BaMnSn (P4/nmm, no. 129); r2SCAN meta-GGA; shear modulus 23 GPa; Young's modulus 56 GPa
ordered ZrBr$_{1.5}$Cl$_{0.5}$ (Pm, no. 6); r2SCAN+rVV10; density 5.14 g/cm³; energy above competing phases 20 meV/atom; cohesive energy 4.58 eV/atom